DFT results

h-BN (P63/mmc), Mg on B's site next to O on N's site, at the measured lattice, charge +1, spin 1/2, about Cs symmetry, nucleus: B with 3 N at 1.43 to 1.47 Å, 1.43 Å from the atom with the most spin, mean of 2 alike by DD-PBE0 on HSE06 geometries -> isotropic ¹¹B hyperfine coupling a -2.32 MHz, axial ¹¹B hyperfine coupling b (A∥ = a + 2b) 4.50 MHz, quadrupole coupling eQVzz/h of ¹¹B 3.64 MHz, net spin on the atom (in its Voronoi cell) 0.010 electrons